Relaxed structures from a DFT study of Si on P's site at the P core of the 90° Shockley partial in InP (F-43m)

They can include metastable forms and reference structures, such as a clean host or a free molecule. Learned potentials proposed many of the starting structures, and made any amorphous part.

The defect in the dipole's cell (In288P287Si, charge -1), relaxed in r2SCAN:
576
Lattice="20.4103 -20.5032 0.021 22.9027 20.5032 -0.0398 0 0 16.707" pbc="T T T"
P 11.417 -10.664 0.02
P 21.14 -7.264 0.002
P 28.305 -7.27 0.003
In 8.951 -6.364 0.014
In 23.55 -6.399 0.001
In 30.707 -6.43 0.027
P 30.801 -3.878 0.017
P 37.683 -3.929 -0.005
P 8.851 -3.809 0.013
P 23.7 -3.838 -0.003
In 3.961 -2.976 0.004
In 18.932 -2.988 -0.003
In 26.109 -2.958 -0.008
P 19.366 -0.454 -0.008
In 1.106 0.426 0
In 8.185 0.407 0.033
P 36.863 2.925 -0.012
P 22.074 2.988 -0.01
In 17.378 3.897 -0.005
In 24.493 3.864 -0.012
P 17.442 6.44 0.005
P 24.601 6.421 -0.006
P 31.879 6.375 0.034
In 19.833 7.281 -0.004
In 27.023 7.267 -0.001
In 34.306 7.252 -0.009
P 12.648 9.786 -0.013
P 19.841 9.831 0.003
P 27.053 9.83 -0.007
In 15.042 10.624 0.033
In 22.235 10.695 -0.01
In 29.472 10.69 0.006
P 22.18 13.251 -0.016
P 29.439 13.253 -0.016
In 17.383 14.031 -0.006
In 24.584 14.107 -0.023
In 19.627 17.494 -0.036
P 3.533 -0.439 0.064
In 31.879 3.791 0.102
P 15.003 13.167 0.089
In 14.546 0.591 0.196
In 33.193 -3.019 0.272
Si 33.952 -0.611 0.933
In 12.056 0.594 1.461
P 36.085 -0.631 1.78
P 12.754 -3.718 1.927
In 12.673 -6.296 2.028
P 30.024 -0.485 2.033
In 25.393 0.443 1.991
In 40.841 0.442 2.034
P 11.425 3.037 2.012
In 6.753 3.896 2.03
In 13.787 3.939 2.047
In 9.064 7.28 2.029
In 23.219 17.512 2.047
P 22.841 20.058 2.043
P 17.616 -17.51 2.084
In 20.026 -16.652 2.091
P 19.91 -14.097 2.091
P 27.081 -14.061 2.066
In 15.023 -13.271 2.095
In 22.316 -13.243 2.09
P 15.036 -10.688 2.091
P 22.285 -10.686 2.087
P 29.449 -10.683 2.077
In 31.859 -9.9 2.09
In 10.215 -9.76 2.113
In 17.462 -9.826 2.093
In 24.685 -9.822 2.088
P 31.848 -7.366 2.096
P 17.519 -7.259 2.098
P 24.723 -7.267 2.087
P 10.231 -7.173 2.101
In 19.945 -6.406 2.092
In 27.124 -6.42 2.085
P 27.231 -3.864 2.079
P 5.221 -3.812 2.104
P 20.101 -3.846 2.097
In 36.514 -3.142 2.111
In 22.527 -2.969 2.08
In 29.629 -3.026 2.085
In 7.645 -2.912 2.139
In 15.281 -2.929 2.058
P 15.908 -0.443 2.116
P 22.949 -0.428 2.058
In 4.782 0.432 2.129
In 18.281 0.423 2.107
P 4.39 2.978 2.069
P 18.509 2.979 2.083
P 25.713 2.992 2.063
In 35.514 3.704 2.077
In 28.171 3.822 2.071
In 20.901 3.852 2.083
P 35.505 6.313 2.065
P 21.006 6.409 2.086
P 28.244 6.394 2.081
P 13.841 6.471 2.082
In 30.678 7.246 2.129
In 16.246 7.259 2.094
In 23.406 7.28 2.084
P 16.245 9.802 2.116
P 23.436 9.84 2.081
P 30.704 9.829 2.094
In 18.633 10.663 2.093
In 25.846 10.7 2.08
P 18.581 13.213 2.092
P 25.81 13.262 2.07
In 20.965 14.088 2.075
In 28.226 14.131 2.075
P 20.833 16.642 2.054
In 34.229 -6.537 2.23
P 33.009 2.896 2.248
P 7.237 -0.374 2.251
P 34.164 -4.017 2.398
In 32.37 0.372 2.665
P 12.32 -0.419 3.853
In 37.106 0.412 3.974
P 13.861 -7.183 4.15
In 11.645 -2.884 4.087
P 26.428 -0.439 4.14
P 39.587 -0.438 4.07
In 1.132 0.433 4.149
In 28.813 0.432 4.056
P 14.924 2.97 4.12
P 36.844 2.962 4.142
P 7.874 3.105 4.141
In 39.277 3.833 4.126
In 10.266 3.938 4.111
P 10.256 6.479 4.119
P 24.436 16.651 4.14
In 19.637 17.525 4.136
P 21.225 -17.518 4.178
In 23.625 -16.66 4.181
P 16.273 -14.107 4.176
P 23.505 -14.106 4.178
In 18.692 -13.25 4.177
In 25.901 -13.25 4.171
P 11.42 -10.678 4.192
P 18.676 -10.689 4.176
P 25.855 -10.699 4.174
In 28.253 -9.869 4.169
In 13.833 -9.768 4.169
In 21.09 -9.833 4.176
P 21.141 -7.274 4.175
P 28.252 -7.329 4.175
In 30.664 -6.582 4.185
In 16.312 -6.367 4.182
In 23.546 -6.404 4.172
In 9.03 -6.233 4.192
P 30.639 -4.06 4.165
P 37.708 -3.915 4.211
P 16.433 -3.803 4.189
P 23.686 -3.848 4.168
P 9.066 -3.627 4.197
In 3.936 -2.987 4.182
In 18.901 -2.968 4.178
In 26.093 -2.987 4.163
P 3.538 -0.444 4.173
P 19.363 -0.436 4.235
In 14.717 0.398 4.193
In 21.794 0.435 4.177
P 22.089 2.986 4.166
P 29.352 2.953 4.19
In 17.313 3.827 4.163
In 24.508 3.856 4.154
P 17.409 6.385 4.181
P 24.617 6.42 4.164
P 31.874 6.365 4.245
In 19.803 7.248 4.173
In 34.308 7.235 4.157
In 12.654 7.286 4.169
In 27.037 7.282 4.164
P 12.642 9.823 4.176
P 19.827 9.804 4.176
P 27.079 9.853 4.163
In 15.052 10.607 4.215
In 22.221 10.678 4.17
In 29.501 10.739 4.173
P 22.172 13.235 4.162
P 29.508 13.321 4.157
In 17.394 14.038 4.192
In 24.573 14.096 4.156
In 31.85 3.781 4.324
P 15.03 13.14 4.27
In 8.36 0.588 4.38
In 32.933 -3.114 4.468
P 32.22 -0.631 5.147
In 10.845 0.588 5.65
P 30.146 -0.632 5.972
P 36.124 -0.499 6.127
In 29.582 -3.129 6.243
In 40.828 0.432 6.15
P 11.431 3.036 6.175
In 20.892 3.838 6.249
In 13.822 3.854 6.223
In 28.128 3.859 6.247
P 13.835 6.41 6.239
P 35.553 6.401 6.249
In 9.067 7.278 6.22
P 25.801 13.245 6.241
In 20.971 14.093 6.249
In 28.215 14.11 6.238
P 20.836 16.651 6.227
In 23.222 17.523 6.228
P 22.859 20.074 6.197
P 17.598 -17.517 6.259
In 20.014 -16.662 6.265
P 19.901 -14.104 6.268
P 27.082 -14.065 6.273
In 22.309 -13.252 6.267
In 15.067 -13.226 6.265
P 15.051 -10.657 6.254
P 22.277 -10.693 6.267
P 29.451 -10.68 6.261
In 31.856 -9.874 6.288
In 10.217 -9.764 6.279
In 17.478 -9.817 6.263
In 24.677 -9.83 6.259
P 17.53 -7.257 6.256
P 24.707 -7.277 6.264
P 31.846 -7.334 6.298
P 10.231 -7.177 6.277
In 27.11 -6.451 6.266
In 19.954 -6.406 6.262
In 12.672 -6.3 6.262
P 20.105 -3.851 6.256
P 27.187 -3.899 6.265
P 5.201 -3.84 6.261
P 12.742 -3.715 6.268
In 22.529 -2.979 6.26
In 36.502 -3.048 6.273
In 7.613 -2.918 6.263
In 15.249 -2.914 6.3
P 6.992 -0.431 6.313
P 22.946 -0.44 6.267
In 4.624 0.426 6.295
In 18.122 0.428 6.308
In 25.35 0.461 6.255
P 4.381 2.984 6.256
P 18.486 2.973 6.255
P 25.688 3.005 6.257
In 35.636 3.836 6.269
In 6.755 3.889 6.256
P 21 6.398 6.258
P 28.231 6.421 6.264
In 16.231 7.239 6.272
In 23.403 7.267 6.251
In 30.662 7.276 6.306
P 16.244 9.786 6.301
P 23.433 9.827 6.255
P 30.698 9.85 6.27
In 18.635 10.644 6.267
In 25.843 10.685 6.25
P 18.595 13.193 6.269
In 34.238 -6.523 6.364
P 15.66 -0.378 6.417
P 33.216 2.939 6.424
P 34.184 -3.981 6.479
In 33.835 0.454 6.816
P 10.575 -0.435 8.026
In 29.122 0.434 8.2
In 37.354 0.398 8.164
In 25.895 -13.2 8.346
P 25.874 -10.652 8.35
In 28.28 -9.818 8.347
P 13.894 -7.23 8.327
In 16.335 -6.398 8.35
P 16.485 -3.844 8.345
In 26.103 -2.959 8.347
In 11.271 -2.903 8.259
P 19.362 -0.455 8.347
P 39.746 -0.454 8.278
P 26.633 -0.43 8.268
In 21.765 0.44 8.334
P 36.875 2.934 8.342
P 7.933 2.983 8.322
P 22.071 2.988 8.345
P 29.388 2.979 8.313
P 15.003 3.103 8.335
In 39.287 3.849 8.322
In 10.293 3.894 8.274
In 17.379 3.895 8.349
In 24.488 3.866 8.343
P 10.255 6.441 8.301
P 24.598 6.422 8.348
In 12.657 7.249 8.326
In 34.305 7.25 8.342
In 19.834 7.279 8.35
P 12.648 9.79 8.339
P 27.051 9.832 8.347
In 22.237 10.694 8.344
P 22.184 13.25 8.339
P 29.438 13.256 8.337
In 17.39 14.026 8.349
In 24.587 14.107 8.332
P 24.457 16.663 8.315
In 19.635 17.493 8.321
P 21.217 -17.519 8.355
In 23.614 -16.657 8.36
P 16.277 -14.093 8.359
P 23.511 -14.097 8.356
In 18.697 -13.24 8.359
P 11.415 -10.667 8.373
P 18.674 -10.678 8.357
In 13.842 -9.801 8.35
In 21.09 -9.825 8.355
P 21.138 -7.264 8.356
P 28.306 -7.265 8.356
In 8.951 -6.363 8.367
In 23.548 -6.399 8.355
In 30.707 -6.43 8.378
P 30.783 -3.865 8.367
P 37.69 -3.93 8.352
P 8.852 -3.808 8.366
P 23.695 -3.839 8.352
In 3.964 -2.975 8.359
In 18.93 -2.989 8.352
P 3.538 -0.437 8.42
In 1.113 0.429 8.356
In 8.186 0.408 8.386
P 17.444 6.437 8.358
P 31.88 6.363 8.387
In 27.018 7.271 8.353
P 19.843 9.829 8.358
In 15.042 10.627 8.385
In 29.469 10.695 8.358
P 15.004 13.175 8.44
In 14.545 0.59 8.549
In 31.868 3.78 8.458
In 33.188 -3.084 8.64
P 33.934 -0.612 9.257
In 12.055 0.594 9.815
P 36.007 -0.629 10.096
P 12.754 -3.718 10.28
P 17.622 -17.507 10.44
In 20.031 -16.649 10.446
P 19.911 -14.094 10.444
P 27.083 -14.059 10.419
In 15.026 -13.269 10.449
In 22.318 -13.241 10.443
P 15.035 -10.687 10.445
P 22.287 -10.684 10.441
P 29.45 -10.68 10.431
In 31.861 -9.898 10.443
In 17.462 -9.826 10.447
In 24.687 -9.82 10.442
P 31.846 -7.361 10.449
P 24.724 -7.265 10.44
In 19.945 -6.406 10.446
In 27.125 -6.42 10.441
In 12.673 -6.296 10.382
P 27.231 -3.862 10.432
In 22.526 -2.968 10.437
In 15.281 -2.93 10.412
P 30.052 -0.495 10.363
P 22.946 -0.428 10.416
In 25.387 0.447 10.351
In 40.847 0.446 10.39
P 4.392 2.979 10.422
P 11.425 3.037 10.365
P 18.508 2.978 10.438
P 25.707 2.995 10.417
In 35.539 3.714 10.431
In 28.164 3.827 10.427
In 6.755 3.898 10.384
In 13.787 3.939 10.399
In 20.9 3.852 10.439
P 35.504 6.316 10.419
P 21.006 6.409 10.441
P 28.241 6.397 10.433
P 13.841 6.472 10.434
In 9.066 7.282 10.383
In 16.247 7.258 10.445
In 23.405 7.281 10.439
P 23.436 9.84 10.436
P 30.703 9.832 10.444
In 18.635 10.661 10.447
In 25.846 10.701 10.435
P 18.584 13.213 10.447
P 25.811 13.263 10.425
In 20.968 14.087 10.429
In 28.227 14.133 10.429
P 20.836 16.642 10.411
In 23.222 17.512 10.401
P 22.843 20.059 10.396
In 10.215 -9.759 10.466
P 17.518 -7.259 10.452
P 10.231 -7.172 10.454
P 5.223 -3.811 10.459
P 20.1 -3.846 10.452
In 36.512 -3.143 10.457
In 29.63 -3.036 10.454
In 7.647 -2.911 10.493
P 15.906 -0.443 10.471
In 4.787 0.434 10.483
In 18.279 0.422 10.463
In 30.674 7.251 10.476
P 16.247 9.802 10.466
In 34.227 -6.535 10.577
P 7.241 -0.373 10.604
P 33.028 2.886 10.595
P 34.162 -3.998 10.765
In 32.358 0.411 11.02
P 12.319 -0.419 12.207
In 11.645 -2.884 12.44
P 39.57 -0.438 12.405
In 28.841 0.427 12.401
In 37.081 0.414 12.36
P 21.227 -17.518 12.532
In 23.626 -16.659 12.535
P 16.273 -14.106 12.531
P 23.506 -14.105 12.532
In 18.693 -13.249 12.531
In 25.901 -13.25 12.525
P 11.42 -10.675 12.545
P 18.677 -10.688 12.53
P 25.856 -10.698 12.528
In 28.253 -9.869 12.524
In 13.834 -9.767 12.524
In 21.091 -9.832 12.529
P 21.143 -7.273 12.528
P 28.254 -7.328 12.53
P 13.861 -7.182 12.503
In 30.668 -6.585 12.545
In 16.313 -6.366 12.536
In 23.549 -6.402 12.527
In 9.03 -6.233 12.546
P 30.651 -4.062 12.525
P 16.433 -3.803 12.544
P 23.692 -3.846 12.522
In 3.937 -2.987 12.536
In 18.901 -2.967 12.533
In 26.1 -2.984 12.521
P 3.541 -0.444 12.525
P 26.451 -0.437 12.487
In 1.137 0.435 12.5
In 14.716 0.398 12.547
In 21.793 0.436 12.534
P 14.923 2.97 12.473
P 22.089 2.987 12.521
P 29.358 2.953 12.534
P 36.845 2.965 12.499
P 7.875 3.105 12.494
In 17.312 3.828 12.517
In 39.28 3.834 12.481
In 10.266 3.938 12.464
In 24.507 3.858 12.511
P 17.409 6.386 12.534
P 24.617 6.421 12.519
P 10.256 6.479 12.472
In 19.803 7.248 12.527
In 34.309 7.239 12.515
In 12.654 7.286 12.522
In 27.037 7.283 12.519
P 12.642 9.823 12.528
P 19.827 9.804 12.531
P 27.08 9.854 12.517
In 22.221 10.678 12.524
In 29.501 10.74 12.525
P 22.173 13.235 12.517
P 29.508 13.321 12.51
In 17.391 14.046 12.541
In 24.573 14.096 12.51
P 24.437 16.65 12.494
In 19.631 17.525 12.487
P 37.698 -3.904 12.562
P 9.067 -3.627 12.551
P 19.363 -0.436 12.59
P 31.873 6.372 12.584
In 15.052 10.607 12.562
P 15.029 13.141 12.612
In 8.361 0.588 12.735
In 31.851 3.794 12.674
In 32.939 -3.11 12.858
P 32.277 -0.612 13.491
In 10.845 0.588 14.004
P 30.19 -0.631 14.306
P 36.089 -0.499 14.482
In 40.824 0.432 14.493
P 11.431 3.036 14.528
P 22.856 20.074 14.541
P 17.595 -17.518 14.612
In 20.012 -16.663 14.618
P 19.9 -14.104 14.622
P 27.081 -14.067 14.627
In 22.308 -13.252 14.621
In 15.068 -13.224 14.62
P 15.053 -10.655 14.608
P 22.278 -10.692 14.62
P 29.448 -10.684 14.615
In 31.853 -9.881 14.643
In 10.218 -9.763 14.633
In 17.479 -9.815 14.616
In 24.677 -9.828 14.613
P 17.532 -7.256 14.609
P 24.711 -7.275 14.617
P 10.231 -7.176 14.63
In 19.956 -6.405 14.615
In 27.115 -6.447 14.622
In 12.672 -6.299 14.616
P 27.202 -3.893 14.618
P 5.201 -3.841 14.615
P 20.109 -3.85 14.609
P 12.742 -3.715 14.622
In 29.603 -3.129 14.61
In 22.533 -2.977 14.613
In 36.482 -3.038 14.628
In 7.612 -2.919 14.617
P 22.957 -0.439 14.617
In 4.623 0.425 14.65
In 25.365 0.459 14.604
P 4.38 2.983 14.61
P 18.485 2.974 14.61
P 25.693 3.005 14.608
In 20.891 3.839 14.604
In 35.622 3.839 14.627
In 6.754 3.887 14.61
In 13.822 3.855 14.576
In 28.135 3.855 14.6
P 13.835 6.41 14.592
P 21.001 6.4 14.613
P 28.234 6.418 14.614
P 35.555 6.406 14.604
In 16.23 7.242 14.624
In 9.066 7.274 14.574
In 23.404 7.267 14.606
P 23.433 9.828 14.609
P 30.699 9.85 14.62
In 18.632 10.648 14.619
In 25.844 10.685 14.605
P 18.59 13.197 14.62
P 25.801 13.245 14.596
In 20.966 14.094 14.601
In 28.215 14.109 14.593
P 20.832 16.652 14.578
In 23.218 17.523 14.578
P 31.844 -7.346 14.655
In 34.239 -6.54 14.715
In 15.249 -2.913 14.654
P 6.991 -0.431 14.667
In 18.121 0.429 14.663
In 30.664 7.276 14.656
P 16.241 9.789 14.651
P 34.183 -4.016 14.841
P 15.66 -0.377 14.77
P 33.198 2.969 14.75
In 33.802 0.497 15.268
P 10.574 -0.435 16.381
In 37.355 0.381 16.514
In 11.271 -2.903 16.613
P 39.755 -0.454 16.62
P 26.649 -0.431 16.615
In 29.148 0.434 16.554
In 10.293 3.892 16.628
P 21.214 -17.522 16.708
In 23.61 -16.659 16.714
P 16.276 -14.096 16.712
P 23.508 -14.099 16.709
In 18.695 -13.242 16.713
In 25.892 -13.203 16.7
P 18.675 -10.679 16.71
P 25.872 -10.655 16.703
In 13.843 -9.8 16.704
In 21.09 -9.825 16.709
In 28.277 -9.821 16.7
P 13.895 -7.229 16.68
In 16.336 -6.396 16.703
P 16.486 -3.843 16.699
In 21.77 0.439 16.684
P 7.932 2.981 16.675
P 29.397 2.981 16.663
P 15.002 3.103 16.689
In 39.272 3.843 16.675
P 10.254 6.438 16.655
In 12.656 7.246 16.68
P 24.453 16.663 16.667
